Calculated properties

Calculations on MoCr3Rh4 (100) (I4/mmm, no. 139) (slab thickness = 7.5 Å) with PBEsol (remark: not the ground state; doubtful: the run may have ended in a false, metastable or unconverged electronic or spin state) yield a spin polarization near E_F of 2.88 %.

Calculations on HgZnSTe (P3m1) with LDA yield a calculated energy separation between the highest filled and lowest empty states of 0.000 eV.